Rb4SSe (P4/mmm) by PET-MAD-S 1.6+D3(BJ) (machine-learned potential) → formation energy -1.29 eV per atom
Sn3Ge5 (P-43m) by HSE06 hybrid DFT → formation energy 0.05 eV per atom
LaPdSi (P63/mmc) by DFT (PBEsol) → formation energy -0.92 eV per atom
Co4Ge2Mn3 (P-3m1) by DFT-LDA (remark: doubtful: it includes the strain energy of another functional's geometry) → formation energy -0.11 eV per atom
BCa3N3 (P4/mmm) by DFT-LDA (remark: doubtful: it includes the strain energy of another functional's geometry) → formation energy -1.33 eV per atom
Sr4Ag (Pm-3m) by DFT-LDA → formation energy -0.07 eV per atom
AlCu2Ta (P4mm) by r2SCAN meta-GGA → formation energy -0.15 eV per atom
Pb4SnTe5 (R-3m) by PET-MAD-S 1.6 (machine-learned potential) → formation energy -0.48 eV per atom
Br5ClCs2Pb (I4mm) by r2SCAN meta-GGA → formation energy -1.47 eV per atom
GaTl2Zr (I4/mmm) by PET-OMAD-S (machine-learned potential) → formation energy -0.12 eV per atom
MoZn8 (I4/mmm) by HSE06 hybrid DFT → formation energy 0.09 eV per atom
BCa2Cu (R3m) by rev-vdW-DF2 (remark: doubtful: it includes the strain energy of another functional's geometry) → formation energy 0.02 eV per atom